Computed values

lithium nitridoborate (P21/c, #14), substitutional silicon impurity at the nitrogen site, 4e site (0.49, 0.2, 0.13) by r2SCAN with HSE06 band edges (remark: further charges may be stable) => transition level ε(3+/+) measured from the VBM 1.36 eV, transition level ε(3+/+) measured down from the CBM 3.34 eV, transition level ε(0/-) measured from the VBM 2.67 eV, transition level ε(0/-) measured down from the CBM 2.03 eV
κ-aluminum oxide, oxygen interstitial by HSE (remark: further charges may be stable) => transition level ε(0/2-) measured from the VBM 3.45 eV, transition level ε(0/2-) measured down from the CBM 3.55 eV